the gas-phase dissociative ionization e⁻ + Mn(allyl)2 → Mn(allyl)⁺ + allyl + 2 e⁻ was studied in r²SCAN-D4//ωB97X-D3(BJ) (remark: not checked against measurements; a ground state's spin is unsure), where its thermochemical threshold at 0 K equals 9.04 eV.

the gas-phase dissociative ionization e⁻ + AlH2(OH) → AlH2⁺ + OH + 2 e⁻ was studied in r²SCAN-D4//ωB97X-D3(BJ) (remark: not checked against measurements), where its thermochemical threshold at 0 K equals 12.62 eV.

electron-impact ion-pair formation from gas-phase SiHCl giving SiH⁺ and Cl⁻ was studied in CCSD(T)//ωB97X-D3(BJ) (remark: not checked against measurements), where its thermochemical threshold at 0 K equals 8.77 eV.

Within CCSD(T)//ωB97X-D3(BJ), the IF$_{2}$⁺ + F + 2e⁻ channel in electron ionization of gaseous IF$_{3}$ (remark: not checked against measurements) is found to have a thermochemical threshold at 0 K of 12.84 eV.

Within ωB97M-V//ωB97X-D3(BJ), dissociative electron ionisation of an isolated CF$_{3}$CF$_{2}$CH$_{3}$ molecule giving neutral CH$_{3}$CF$_{2}$CF$_{2}$, F⁺ and 2 outgoing electrons (parent molecule: 1,1,1,2,2-pentafluoropropane) is found to have a thermochemical threshold at 0 K of 22.85 eV.

Within CCSD(T)//ωB97X-D3(BJ), the gas-phase dissociative electron attachment e⁻ + AlMe(OH) → AlMe + OH⁻ (remark: not checked against measurements) is found to have a thermochemical threshold at 0 K of 2.17 eV.

Within r²SCAN-D4//ωB97X-D3(BJ), the gas-phase dissociative electron attachment e⁻ + Ge(O)Me → GeMe⁻ + O (remark: not checked against measurements) is found to have a thermochemical threshold at 0 K of 3.91 eV.

Within ωB97M-V//ωB97X-D3(BJ), the gas-phase dissociative ionization e⁻ + MePO3H2 → CH3PO2OH + H⁺ + 2 e⁻ (parent molecule: methylphosphonic acid) (remark: not checked against measurements) is found to have a thermochemical threshold at 0 K of 18.30 eV.

the gas-phase dissociative electron attachment e⁻ + As(OEt) → As + OEt⁻ was studied in ωB97M-V//ωB97X-D3(BJ) (remark: not checked against measurements), where its thermochemical threshold at 0 K equals 1.13 eV.

Within PBE0-D3(BJ)//ωB97X-D3(BJ), the gas-phase dissociative electron attachment e⁻ + B(OEt)3 → B(OEt)2 + OEt⁻ (remark: not checked against measurements) is found to have a thermochemical threshold at 0 K of 4.03 eV.

Within r²SCAN-D4//ωB97X-D3(BJ), the gas-phase dissociative electron attachment e⁻ + WCp(CO)(NO) → WCp(CO)⁻ + NO (remark: not checked against measurements; a ground state's spin is unsure) is found to have a thermochemical threshold at 0 K of 3.15 eV.

Within PBE0-D3(BJ)//ωB97X-D3(BJ), the gas-phase dissociative ionization e⁻ + ZnCl2(py) → ZnCl(py)⁺ + Cl + 2 e⁻ (py: pyridine) (remark: not checked against measurements) is found to have a thermochemical threshold at 0 K of 10.30 eV.

the gas-phase dissociative electron attachment e⁻ + GaH2Ph → GaHPh + H⁻ was studied in r²SCAN-D4//ωB97X-D3(BJ) (remark: not checked against measurements), where its thermochemical threshold at 0 K equals 2.68 eV.

electron-impact ion-pair formation from gas-phase MoO$_{2}$Cl$_{2}$ giving MoOCl$_{2}$⁺ and O⁻ was studied in ωB97M-V//ωB97X-D3(BJ) (remark: not checked against measurements; unsure, as CCSD(T) disagrees), where its thermochemical threshold at 0 K equals 13.62 eV.

Within ωB97M-V//ωB97X-D3(BJ), VBr$_{3}$⁻ formation by electron attachment to gas-phase VBr$_{4}$ with loss of a neutral bromine atom (remark: not checked against measurements; unsure, as CCSD(T) disagrees) is found to have a thermochemical threshold at 0 K of -1.23 eV.

the loss of H⁻ from SiHCl on gas-phase electron attachment to leave neutral SiCl was studied in ωB97M-V//ωB97X-D3(BJ) (remark: not checked against measurements), where its thermochemical threshold at 0 K equals 2.38 eV.

Within ωB97M-V//ωB97X-D3(BJ), SiCl⁻ formation by electron attachment to gas-phase SiFCl with loss of a neutral fluorine atom (remark: not checked against measurements) is found to have a thermochemical threshold at 0 K of 5.30 eV.

Within B2GP-PLYP-D3(BJ)//ωB97X-D3(BJ), the gas-phase ion-pair formation e⁻ + GaHBr2 → GaBr2⁺ + H⁻ + e⁻ (remark: not checked against measurements) is found to have a thermochemical threshold at 0 K of 10.36 eV.

Within r²SCAN-D4//ωB97X-D3(BJ), the dissociative (e,2e) reaction of gas-phase TaCl$_{4}$(OCH$_{2}$CF$_{3}$) leading to neutral TaCl$_{4}$ and structurally rearranged OCH$_{2}$CF$_{3}$⁺ (remark: not checked against measurements) is found to have a thermochemical threshold at 0 K of 11.94 eV.

Within B2GP-PLYP-D3(BJ)//ωB97X-D3(BJ), the gas-phase dissociative electron attachment e⁻ + ReO2(NH2) → ReO(NH2) + O⁻ (remark: not checked against measurements) is found to have a thermochemical threshold at 0 K of 6.08 eV.

the gas-phase dissociative electron attachment e⁻ + IrCp(CO)(SMe2) → IrCp(CO)⁻ + Me2S was studied in r²SCAN-D4//ωB97X-D3(BJ) (remark: not checked against measurements), where its thermochemical threshold at 0 K equals 0.54 eV.

the gas-phase dissociative ionization e⁻ + NbO2Cl → NbO2⁺ + Cl + 2 e⁻ was studied in ωB97M-V//ωB97X-D3(BJ) (remark: not checked against measurements), where its thermochemical threshold at 0 K equals 12.54 eV.

electron attachment to an isolated GeCl$_{3}$(O$_{2}$CH) molecule with dissociation into neutral GeCl$_{3}$ and the O$_{2}$CH⁻ anion was studied in B2GP-PLYP-D3(BJ)//ωB97X-D3(BJ) (remark: not checked against measurements), where its thermochemical threshold at 0 K equals 0.39 eV.

the gas-phase ion-pair formation e⁻ + NbH5 → NbH4⁺ (rearranged) + H⁻ + e⁻ was studied in r²SCAN-D4//ωB97X-D3(BJ) (remark: not checked against measurements), where its thermochemical threshold at 0 K equals 9.48 eV.